TiSiO4 [R-3m] by PBE -> electron effective mass 3.28 m_e
NbMo2S3Se3 [P3m1, trigonal] by PBE+D3(BJ) -> theoretical band gap 0.00 eV
TiSi3O8 [Immm] by PBEsol -> volume 8.5 Å³/atom
Hf3TiVN5 [Imm2, orthorhombic], [010] axis strained uniaxially by -1% by PET-MAD-S 1.6 (machine-learned potential) -> energy relative to the unstrained cell 1.913 meV/atom, uniaxial stress, positive in tension -5.616 GPa
Mg2CdWSe6 [Imm2] by TPSS (remark: doubtful: the gap is so narrow that the bands may be inverted) -> hole mass (harmonic mean over directions) 0.451 m_e
R-Nb2O5 [C2/m] by AM05 -> formation energy -2.68 eV/atom [measured: Nb2O5 (phase not stated): formation enthalpy -1900 kJ/mol (298 K)]
KYSn2O6 [Amm2], started as Amm2 by PBEsol -> formation energy -2.15 eV/atom
MnVP2 [Pmn21, orthorhombic], -3% [100] uniaxial strain, lateral dimensions fixed by AM05 -> theoretical band gap 0.00 eV
Hf3W3Zr2C4 [P3m1, trigonal], +2.4% biaxial strain parallel to (0001) by PET-MAD-S 1.6 (machine-learned potential) -> energy relative to the unstrained cell 18.99 meV/atom, mean in-plane stress, positive in tension 8.386 GPa
aluminium nitride [P63/mmc, hexagonal] by PET-OMat-S (machine-learned potential) (remark: doubtful: it includes the strain energy of another functional's geometry) -> formation energy -0.95 eV/atom [measured: AlN (P63mc): formation enthalpy -318 kJ/mol (298.15 K)]
Ba2TiVS6 [P-3m1], +1% biaxial strain in the (0001) plane by r2SCAN (remark: doubtful) -> density of states within about 0.2 eV of the Fermi level 0.230 states/eV per atom, spin polarisation near the Fermi level 46.09 %
NiCu4 [R-3m, rhombohedral], [0001] axis strained uniaxially by +2.4% by AM05 -> density of states within about 0.2 eV of the Fermi level 0.472 states/eV per atom
gamma-Si3N4 [Fd-3m] by WC -> theoretical smallest direct gap 3.275 eV [measured: band gap 4.8 eV (c (cubic))]
GeSi3O8 [P3] by PBEsol -> volume 16.2 Å³/atom
BiSbTe3 [P3m1, trigonal], [11-20] axis strained uniaxially by +4.5% by r2SCAN+D3(BJ) -> mean transverse strain -1.565 %
LiMnSeTe [Cm, monoclinic], +3% [100] uniaxial strain, lateral dimensions fixed by PBEsol -> mean distance to the nearest neighbour 2.530 Å, shortest distance from Se to its first shell of neighbours 2.456 Å, longest distance from Se to its first shell of neighbours 2.562 Å
WSTe [P-6m2], +2.4% biaxial strain in the (0001) plane by PET-MAD-S 1.6+D3(BJ) (machine-learned potential) (remark: without LO-TO splitting) -> highest zone-center phonon 400 cm-1
Y3Sc4N7 [Cm, monoclinic], -3% biaxial strain parallel to (001) by r2SCAN (remark: doubtful) -> energy relative to the unstrained cell 33.75 meV/atom
NaLi2F3 [Immm, orthorhombic], at 4.5 GPa by PBE0@PBE -> theoretical band gap 11.01 eV
Ta3Al3C5 [P63/mmc, hexagonal], with the lattice vectors of Zr3Al3C5 by r2SCAN -> density of states within about 0.4 eV of the Fermi level 0.283 states/eV per atom
Mg2HfGeO6 [R3, rhombohedral] by PBE -> electron effective mass 0.45 m_e
niobium(IV) oxide, 2D form by PBEsol -> density of states within about 0.2 eV of the Fermi level 0.748 states/eV per atom
Ti3S4Se2 [P-3m1, trigonal] by rVV10 -> formation energy -1.33 eV/atom
CdPb3O4, 2D form by RPBE (remark: doubtful) -> electron affinity 2.18 eV